[DFT-r2SCAN] CrMn3Rh12 (space group P4/mmm): Cr–Rh nearest-neighbor distance = 2.65 angstrom, shortest Rh–Rh bond length = 2.65 angstrom, Mn–Rh nearest-neighbor distance = 2.68 angstrom